First-principles data

[MACE-MPA-0 (machine-learned potential)] Cd3Pr (Fm-3m, cubic) (remark: not the ground state): VRH shear modulus G = 22.01 GPa, Young's modulus (Voigt–Reuss–Hill average) = 57.65 GPa, C11 = 72.09 GPa, C12 = 39.70 GPa, C44 = 27.02 GPa, νH = 0.310
[GGA-PBEsol] HfTiSi2 (Pmn21, orthorhombic): enthalpy of formation = -0.87 eV atom⁻¹
[GGA-PBEsol] Ta2O5 (Pmmn), (010) surface, 13.0 Å film: average nearest-neighbor distance ⟨dNN⟩ = 1.929 Å, geometric slab thickness excluding atomic radii = 11.01 Å, closest atom–atom distance = 1.880 Å
[GGA-PBEsol] (1 1 0)-oriented zinc germanate surface (I-42d, tetragonal), 12.6 Å film: average nearest-neighbor distance ⟨dNN⟩ = 1.813 Å, geometric slab thickness excluding atomic radii = 12.42 Å, closest atom–atom distance = 1.721 Å
[PET-OMat-S (machine-learned potential)] CuAl3 (C2/m), (010) surface, 5.6 Å film: E_surf = 0.99 J m-2
[r²SCAN] o-hafnia (Pca21, orthorhombic), neutral oxygen-site vacancy (VO) (4-fold site), 24-atom cell: average outward breathing displacement of the defect's nearest neighbours = -0.009 Å, maximum change in position of a host atom = 0.069 Å
[PET-OMAD-S (machine-learned potential)] B2NP (R3m, rhombohedral): enthalpy of formation = -0.38 eV atom⁻¹
[GGA-PBEsol] Sn3SiGe4 (P-43m, cubic), phosphorus at the germanium position (PGe), 25% P (remark: doubtful): density of states within about 0.4 eV of the Fermi energy = 0.293 states/eV per atom
[GGA-PBEsol] K2CdSe2O6 (R-3m), Sr substituting for K, 12.5% Sr: net spin magnetic moment per cell = 0.999 μB, largest single-site spin moment (m_max) = 0.287 μB
[GGA-PBEsol] MnZnAl4Te8 (P1, triclinic), neutral interstitial aluminum (Al_i), 28-atom cell, from the pure elements: formation energy = 1.55 eV
[GGA-PBEsol] HfTaSi (Pnma, orthorhombic), neutral antisite tantalum on the hafnium sublattice (TaHf), 24-atom cell: density of states within about 0.4 eV of the Fermi energy = 0.453 states/eV per atom
[WC] (11-20)-oriented hcp lutetium surface, 6.9 Å film: density of states within about 0.2 eV of the Fermi energy = 1.740 states/eV per atom
[GGA-PBEsol] In2PAs (Cm, monoclinic), selenium at the phosphorus position (SeP), under -1.5% of biaxial strain in the (10-10) plane ({211} on the underlying cubic axes), 25% Se: calculated energy gap between occupied and unoccupied states = 0.000 eV
[SevenNet-0 (machine-learned potential)] (11-20)-oriented Hg2STe surface (R3m, rhombohedral), 4.4 Å film: E_surf = 0.02 J m-2
[EAM (force field)] (0 0 1)-oriented AgAl3 surface (C2/m, monoclinic), 9.9 Å film: E_surf = 1.08 J m-2
[MS2] SiGe5N8 (Pm, monoclinic), bismuth at the germanium position (BiGe) (site 5 of 5), 1 in 10 (remark: doubtful: the moment doesn't fit the electron count, so bands are partly filled on this k-mesh): calculated largest spacing between adjacent energy levels near the Fermi level = 0.934 eV, calculated energy gap between occupied and unoccupied states = 0.000 eV